Q: What does HSE06 give for Ba3PSb [Pmmn]?
A: The calculated minimum direct band gap is 1.162 eV and the median ħω of optical transitions is 3.767 eV.

Q: What does PBEsol give for Co4 Rh4 W1 [No. 8]?
A: The electronic DOS in a window of about ±0.2 eV centered on the Fermi energy is 1.346 states/eV per atom, the DOS spin polarization near EF is -28.84 % and the maximum spin magnetic moment on a single atom is 1.365 μ_B.

Task: estimate the PBEsol result for Ti2Nb2MoNi [P4mm].
Answer: formation energy per atom -0.12 eV per atom

Q: What does r2SCAN give for Ag2 Si1 Te3 [No. 44] (+1.5% uniaxial strain parallel to [100])?
A: The a is 4.432 Å, the b lattice parameter is 13.08 Å, the cell parameter along the c axis is 6.335 Å, the D_calc is 5.669 g/cm^3, the average nearest-neighbor distance is 2.614 Å and the minimum first-shell distance around Te is 2.498 Å.